Simulation summary

wurtzite aluminum nitride (space group P6<sub>3</sub>mc, no. 186), substitutional Mn on the Al site (Mn<sub>Al</sub>), charge +2, 2 unpaired electrons by r2SCAN + T-matrix (remark: not checked against measurements; the defect's scattering is probably a little low; a charged defect's resonance can depend on the cell's size; leaves out scattering by the defect's spin or reorientation) => lowest phonon scattering resonance frequency (sharp or broad) from phase-shift analysis 6.6 THz
bixbyite indium(III) oxide, substitutional Fe on the In site (Fe<sub>In</sub>), S6-symmetric In site, neutral, 5 unpaired electrons by r2SCAN + T-matrix (remark: not checked against measurements; leaves out scattering by the defect's spin or reorientation) => lowest phonon scattering resonance frequency (sharp or broad) from phase-shift analysis 3.7 THz
beta-Ga2O3 (space group C2/m), vacancy on O's site, threefold (two octahedral Ga neighbors) O site, neutral by HSE06 (partly with r2SCAN force constants) + T-matrix (remark: not checked against measurements; a lower structure may have been missed; this charge state may not be the stable one) => lowest phonon scattering resonance frequency (sharp or broad) from phase-shift analysis 1.3 THz
c-silicon, substitutional N atom (N<sub>Si</sub>), charge -1, N relaxed off the site by PBEsol (partly with r2SCAN force constants) + T-matrix (remark: not checked against measurements; from a small supercell, whose images affect the defect strongly; sensitive to a small gap between the defect's levels) => lowest phonon scattering resonance frequency (sharp or broad) from phase-shift analysis 2.6 THz
BN (space group F-43m), Zn on B's site, charge +1, 2 unpaired electrons by HSE06 (partly with r2SCAN force constants) + T-matrix (remark: not checked against measurements; the defect's scattering is probably a little low; a charged defect's resonance can depend on the cell's size; leaves out scattering by the defect's spin or reorientation; rough, as its spin state depends on the k-points) => lowest phonon scattering resonance frequency (sharp or broad) from phase-shift analysis 6.3 THz
alpha-Al2O3 (space group R-3c), Se on O's site, neutral by HSE06 (partly with r2SCAN force constants) + T-matrix (remark: not checked against measurements) => lowest phonon scattering resonance frequency (sharp or broad) from phase-shift analysis 4.0 THz
C (carbon) (space group Fd-3m, no. 227), substitutional Pd atom (Pd<sub>C</sub>), charge +2 by PBEsol (partly with r2SCAN force constants) + T-matrix (remark: not checked against measurements; from a small supercell, whose images affect the defect strongly) => lowest phonon scattering resonance frequency (sharp or broad) from phase-shift analysis 5.5 THz
MgO (space group Fm-3m), Ni on Mg's site, charge +2 by r2SCAN + T-matrix (remark: not checked against measurements; the defect's scattering is probably a little low; a charged defect's resonance can depend on the cell's size) => lowest phonon scattering resonance frequency (sharp or broad) from phase-shift analysis 11 THz
monoclinic hafnia, hafnium monovacancy (V_Hf), charge -4 by r2SCAN + T-matrix (remark: not checked against measurements; the defect's scattering is probably a little low; a charged defect's resonance can depend on the cell's size; the change in the bonds probably reaches beyond the atoms calculated; the host's anharmonic force constants fit less well than usual; a lower structure may have been missed; this charge state may not be the stable one) => lowest phonon scattering resonance frequency (sharp or broad) from phase-shift analysis 3.0 THz
wurtzite BeO (space group P63mc), P on Be's site, charge +1 by HSE06 (partly with r2SCAN force constants) + T-matrix (remark: not checked against measurements; the defect's scattering is probably a little low; a charged defect's resonance can depend on the cell's size; from a small supercell, whose images affect the defect strongly) => lowest phonon scattering resonance frequency (sharp or broad) from phase-shift analysis 3.0 THz
wurtzite InN (space group P63mc), P on N's site, neutral by HSE06 (partly with r2SCAN force constants) + T-matrix (remark: not checked against measurements) => lowest phonon scattering resonance frequency (sharp or broad) from phase-shift analysis 2.4 THz
cubic boron arsenide, substitutional Sb on the B site (Sb<sub>B</sub>), charge +2 by HSE06 (partly with r2SCAN force constants) + T-matrix (remark: not checked against measurements; from a small supercell, whose images affect the defect strongly) => lowest phonon scattering resonance frequency (sharp or broad) from phase-shift analysis 3.1 THz
3C-silicon carbide, substitutional Sc on the Si site (Sc<sub>Si</sub>), charge -1 by PBEsol (partly with r2SCAN force constants) + T-matrix (remark: not checked against measurements; the defect's scattering is probably a little low; a charged defect's resonance can depend on the cell's size; from a small supercell, whose images affect the defect strongly) => lowest phonon scattering resonance frequency (sharp or broad) from phase-shift analysis 6.0 THz
zinc blende ZnSe (space group F-43m, no. 216), substitutional N on the Se site (N<sub>Se</sub>), charge -1 by PBEsol (partly with r2SCAN force constants) + T-matrix (remark: not checked against measurements; the defect's scattering is probably a little low; a charged defect's resonance can depend on the cell's size) => lowest phonon scattering resonance frequency (sharp or broad) from phase-shift analysis 2.8 THz
zinc-blende AlAs (space group F-43m), interstitial H, charge -1 by PBEsol (partly with r2SCAN force constants) + T-matrix (remark: not checked against measurements; the defect's scattering is probably a little low; a charged defect's resonance can depend on the cell's size) => lowest phonon scattering resonance frequency (sharp or broad) from phase-shift analysis 1.8 THz
zincite (zinc oxide), substitutional As on the O site (As<sub>O</sub>), neutral, 1 unpaired electron by PBEsol (partly with r2SCAN force constants) + T-matrix (remark: not checked against measurements; leaves out scattering by the defect's spin or reorientation; sensitive to a small gap between the defect's levels) => lowest phonon scattering resonance frequency (sharp or broad) from phase-shift analysis 1.7 THz